First-principles data

compound	symmetry	case	method	remark	result
otherwise clean GaAs(001)-c(4×4)β	-	reaction H* → H(g) (desorption of a radical) at a surface As atom, a neighbouring As bears nothing, the dimer is the middle one of its block, 1.28 nm² cell	rev-vdW-DF2//r²SCAN+rVV10	not checked against measurements; includes a rearrangement of the surface; the surface rearranged as it relaxed	desorption energy, ΔE_des 1.71 eV
gaseous IrCp(CO)(SMe2)	-	name: carbonyl(cyclopentadienyl)(dimethyl sulfide)iridium	binary-encounter-Bethe (BEB) theory on Hartree-Fock orbitals with an ωB97M-V threshold	not checked against measurements; Hartree-Fock's electronic state may differ from DFT's	total cross section for ionization by electron impact at 50 eV 27.4 Å²; total cross section for ionization by electron impact at 70 eV 29.0 Å²; total cross section for ionization by electron impact at 100 eV 28.3 Å²; total cross section for ionization by electron impact at 200 eV 22.5 Å²; total cross section for ionization by electron impact at 500 eV 13.3 Å²; total cross section for ionization by electron impact at 1000 eV 8.07 Å²
amorphous InGaZnO4 with 6.9 OH per 100 Å² of surface	-	reaction [C4H9S]* + HfCl4 → Cl* + [C4H9S]HfCl3 at a full inhibitor layer of butanethiol (bound by BuSH + OH* → C4H9S* + H2O; 5.2 per nm²), less one molecule per cell,, 10 Pa gas pressure, 1.16 nm² cell	transition-state theory on rev-vdW-DF2//r²SCAN+rVV10	not checked against measurements; from a constrained structure, not a true saddle; in the adsorbed product the ligand only bridges to the surface; one patch of a glass that a learned potential made; the products lie above the transition state; the slab has a lower form; the top may be a constrained point on the way into the layer; with estimated vibrations	log10 of the net turnover frequency in s⁻¹ at 150 °C, neglecting competing reactions -1.2; log10 of the net turnover frequency in s⁻¹ at 250 °C, neglecting competing reactions -1.3; log10 of the net turnover frequency in s⁻¹ at 350 °C, neglecting competing reactions -1.4
Cu migration along the hcp Ru (10-13)[1-210] symmetric tilt GB	-	-	RPBE	the same calculation in r2SCAN missed its lab check	energy of Cu in the substitutional position above its ground-state configuration there 0.00 eV; relative energy of the substitutional Cu–vacancy pair on Ru sites, referenced to the most stable Cu state there 1.77 eV
gas-phase dissociative ionization e⁻ + WPhF5 → WPhF4⁺ + F + 2 e⁻	-	-	B2GP-PLYP-D3(BJ)//ωB97X-D3(BJ)	not checked against measurements	0 K thermochemical threshold energy 11.85 eV
amorphous phase of In-Ga-Zn-O with 2:2:1 cation stoichiometry	-	O atom (bonded to 2 In, 1 Ga and 1 Zn; to 1 In, 1 Ga and 1 Zn without the defect; 3.74 Å from the defect) at interstitial H (charge +1; as a hydroxyl; nearest metals In at 2.3 Å, Ga at 2.6 Å, In at 2.6 Å, In at 2.7 Å and Ga at 2.9 Å)	r2SCAN meta-GGA	such values missed their lab check; a learned potential made the glass	electric quadrupole coupling constant C_Q of the O-17 nucleus 2.81 MHz; asymmetry parameter of the nuclear quadrupole interaction 0.88
wurtzite AlN	P63mc	N on Al's site, in its lowest form at each charge	DD-r²SCAN	not checked against measurements	P_min (q = +1, E_F at VBM), lowest principal value of the elastic dipole tensor P_ij (P > 0 for expansion) -16.3 eV; intermediate principal value of the elastic dipole tensor (positive = expansive) for charge state +1, Fermi level at the VBM -10.4 eV; largest eigenvalue of the defect force-dipole tensor at charge +1, with the Fermi level at the valence band edge (positive when the defect expands the lattice) 2.8 eV
Ruddlesden-Popper phase Sr3Ti2O7	-	single-domain (001) film, 0% epitaxial strain, I4/mmm phase, parent Ruddlesden-Popper axes a ≤ b, T = 0 K, fixed strain	r²SCAN+rVV10 with PBEsol's Born charges and ε∞	this method missed its lab check	out-of-plane dielectric constant between fields of ±1 MV/cm 27.9; P(1 MV/cm) − P(0) along the film normal 2.38 μC cm⁻²; stored energy density U (E = 1 MV/cm, out of plane) 1.20 J/cm³
atomic O adsorbed on fluorinated hexagonal La2O3(0001), with 15.0 F per nm²	-	0.83/nm² coverage	RPBE-D3//r²SCAN+rVV10	not checked against measurements; the clean slab may have lower forms; one of several forms of this termination; the surface is metastable, as it has a lower form; a bond of the surface opens	adsorption energy, negative when adsorption is favourable -2.74 eV; energy of adsorption from half an isolated O2 molecule 0.15 eV
cubic InP	F-43m	tensile loading in the [110] direction, uniaxial stress state	r2SCAN meta-GGA	-	[001] lateral strain at a longitudinal tensile strain of 15% -9.4 %; [001] lateral strain at a longitudinal tensile strain of 17.5% -11.2 %; [001] lateral strain at a longitudinal tensile strain of 20% -13.2 %; [001] lateral strain at a longitudinal tensile strain of 22.5% -15.2 %; [001] lateral strain at a longitudinal tensile strain of 24.1% -16.8 %; [001] lateral strain at a longitudinal tensile strain of 25% -17.9 %
gaseous Si(NMe2)2(OH)	-	name: bis(dimethylamido)(hydroxo)silicon	binary-encounter-Bethe (BEB) theory on Hartree-Fock orbitals with an ωB97M-V threshold	not checked against measurements	total cross section for ionization by electron impact at 8 eV 0.204 Å²; total cross section for ionization by electron impact at 10 eV 0.601 Å²; total cross section for ionization by electron impact at 12 eV 1.34 Å²; total cross section for ionization by electron impact at 15 eV 2.74 Å²; total cross section for ionization by electron impact at 20 eV 6.72 Å²; total cross section for ionization by electron impact at 30 eV 13.1 Å²
free-standing (001) slab of polar orthorhombic (Pca21) ZrO2 with 6 cation layers	-	polar c axis, 1×2 cell, 2 OH⁻ on the P+ face and 2 H⁺ on the P− face, 2 Al_Zr + 1 V_O per 53 Å² cell, Al in the outermost cation layer of the P+ face	r²SCAN+rVV10	not checked against measurements; includes a lasting rearrangement of the host; sensitive to the arrangement of H; the k-mesh can miss a band edge	ionization energy (IE) of the surface toward which the polarization points 6.91 eV; VBM depth below the vacuum level of the negative polar face 5.96 eV; EA (positive polar face) 2.74 eV; electron affinity E_vac − E_C on the side with negative bound polarization charge 1.80 eV; calculated band-gap energy (counting any surface states) 4.2 eV
bare cobalt(0001)	-	reaction MoO2Cl2 → MoOCl2* + O* at a full inhibitor layer of (dimethylamino)trimethylsilane (bound by SiMe3(NMe2) → SiC5H14N* + ½ H2; 2.0 per nm²), lateral cell area: 1.47 nm²	optB88-vdW//r²SCAN+rVV10	not checked against measurements	ΔE_rxn (separated reactants → adsorbed products) -1.73 eV
amorphous phase of In-Ga-Zn-O with 1:3:6 cation stoichiometry	-	O atom (bonded to 1 In, 1 Ga and 1 Zn; 3.63 Å from the defect) at an O vacancy (charge +2; the missing O was bonded to 1 In, 1 Ga and 1 Zn; nearest metals Ga at 2.3 Å, Zn at 2.4 Å, In at 2.5 Å, Ga at 2.7 Å and Zn at 3.2 Å)	HSE06 on r²SCAN geometries	such values missed their lab check; a learned potential made the glass	electric quadrupole coupling constant C_Q of the O-17 nucleus 5.95 MHz
H-covered (11-20) face of 4H-SiC	-	reaction SiHCl(g) + H* → SiH2Cl* (insertion in a surface bond) at a surface Si atom, 1.07 nm² slab cell	r²SCAN+rVV10	not checked against measurements	adsorption energy before reaction, E(adsorbed) − E(separated) -0.82 eV; reaction energy with the separated reactants as the zero of energy, to the product -2.17 eV
aqueous cleavage of the Si-Cl bond of Si(SiH3)3-Cl (a cluster model of silicon after a halogen's etch) by water (helped by NH4⁺)	-	extra explicit H2O: 3, etchant: 1 mol/L, pathway: direct, no adduct	ωB97M-V/C-PCM//B3LYP-D4	this method missed its lab check; the change with temperature is unreliable	log10 of the per-bond transition state theory rate in s⁻¹ at 80 °C in 1 M etchant 3.3
clean TiN(100) surface	-	ordered monolayer of the amine C18H39N (R-NH2 → RNH2*, R = octadecyl), Γ = 3.2 molecules nm⁻², 2/cell	rev-vdW-DF2	this kind of calculation missed its lab check; such tilts were far too large	average tail tilt angle from the surface normal 56.5 degrees
ZnO	-	interstitial fluorine (F_i), q = -1	HSE06 hybrid DFT	-	distance from F to each of its 4th through 6th closest Zn neighbors 2.53 angstrom; k_stretch(F–Zn) for the 4th–6th nearest Zn -0.3 eV/Å²
F on O's site in a stack of amorphous HfO2 between TiN(001) electrodes	-	8.5 Å from the electrode's outer plane at interface 1, in the amorphous HfO2, at a site bonded to 3 Hf, 8.6×10¹³ per cm²	r2SCAN meta-GGA	one site in one model; not checked against measurements	E^f at E_F of the metal electrode, vs. F2 and O2 molecules 0.60 eV
Ir(C2H5)Cl2(a) → IrCl2(a) + C2H5(a) on the iridium (111) surface	-	-	harmonic transition-state theory on RPBE//rev-vdW-DF2	only an estimate, as no saddle converged	log10(k_f/s⁻¹) at 200 °C 7.2; log10(k_f/s⁻¹) at 300 °C 8.1; log10(k_f/s⁻¹) at 400 °C 8.8
wurtzite Al0.83Sc0.17N with 12.5% Lu on the cation sublattice	-	unstressed, one Al34Sc8Lu6N48 SQS, +P to −P along the lowest unconstrained path located, 48 f.u. switched	r²SCAN+rVV10	-	transition-state cell volume normalised by the number of cation sites 23.51 Å^3; c/a ratio at the transition state 1.542; calculated band-gap energy (at the transition state) 3.3 eV
bare Mo(110) versus amorphous Si2N2O with 1.7 NH2, 3.4 OH and 3.4 NH per nm²	-	initial uptake of MoO2Cl2 after the inhibitor (dimethylamino)trimethylsilane (100 Pa; a full layer wherever it stays), p_precursor = 10 Pa	transition-state theory on rev-vdW-DF2//r²SCAN+rVV10 (no better than guessing on published processes)	this method missed its lab check on sticking probabilities; first steps on ideal surfaces, not a film's selectivity; one patch of a glass that a learned potential made; the slab has a lower form; this approach missed its lab check on selectivity; uptake on Mo(110) may be too high	log10(R_Mo(110)/R_Si2N2O) for uptake at 250 °C 16.3; log10(R_Mo(110)/R_Si2N2O) for uptake at 400 °C 13.9; log10(R_Mo(110)/R_Si2N2O) for uptake at 550 °C 12.3
amorphous phase of In-Ga-Zn-O with 1:3:2 cation stoichiometry	-	Ga atom (bonded to 4 O; 3.61 Å from the defect) at an O vacancy holding one H (charge +1; as H on metal; the missing O was bonded to 1 In, 1 Ga and 2 Zn; nearest metals Ga at 1.8 Å, Zn at 1.9 Å, In at 2.4 Å, Zn at 2.6 Å and Ga at 3.6 Å)	HSE06 on r²SCAN geometries	such values missed their lab check; a learned potential made the glass	⁷¹Ga quadrupole coupling constant (C_Q) 28.9 MHz
transition structure for formation of MoO2(CH3)I and Al(CH3)2I via gas-phase ligand exchange of MoO2I2 with Al(CH3)3	-	singlet PES	ωB97X-D3(BJ)	-	length of the Mo-I bond being cleaved 2.56 angstrom; Mayer bond index of the breaking Mo···I bond 1.22; length of the Al-C bond being cleaved 2.01 angstrom; Mayer bond index of the breaking Al···C bond 0.87; length of the forming Mo–C bond 3.08 angstrom; Mayer bond order of the forming Mo-C bond 0.20